{"compound": "AgAuTa2", "space_group": "Pmma", "method": "PET-OMAD-S (machine-learned potential)", "remark": "without LO-TO splitting", "top zone-centre optical mode [cm-1]": 176}